First-principles data

compound, symmetry, system, functional, result
Rh₃IrMo₄, I4/mmm, -, HSE06 hybrid DFT, average DOS within approximately ±0.4 eV of the Fermi level 0.423 states/eV per atom; Γ-point frequency of the computational cell's topmost phonon branch 232.9 cm^-1; mixing enthalpy with respect to P4/mmm MoIr and P4/mmm MoRh -4.801 meV/atom
MoPt₃Se₂Te₆, P3m1, -, r²SCAN+rVV10, average DOS within approximately ±0.4 eV of the Fermi level 0.453 states/eV per atom
GaAgTi, Amm2, -, HSE06 hybrid DFT, average DOS within approximately ±0.4 eV of the Fermi level 0.464 states/eV per atom; Γ-point frequency of the computational cell's topmost phonon branch 224.7 cm^-1
Al₂In₄N₃Sb₃, P3m1, -, vdW-DF2, average DOS within approximately ±0.4 eV of the Fermi level 0.278 states/eV per atom
BiY₆O₁₂, R3̄, biaxially strained by -3% in the (112̄0) plane, DFT (PBEsol), average DOS within approximately ±0.4 eV of the Fermi level 0.533 states/eV per atom; E(ε) − E(0) 19.44 meV/atom; avg. in-plane stress (+ = tension) -7.815 GPa
Mg4La5Y3, I4/mmm, -, DFT-LDA, average DOS within approximately ±0.4 eV of the Fermi level 1.175 states/eV per atom
La6SbAs3Se2, C2, -, HSE06 hybrid DFT, average DOS within approximately ±0.4 eV of the Fermi level 0.284 states/eV per atom
Pd₄Ba₄Te₃Se, Imm2, biaxially strained by +2% in the (010) plane, BEEF-vdW, average DOS within approximately ±0.4 eV of the Fermi level 0.056 states/eV per atom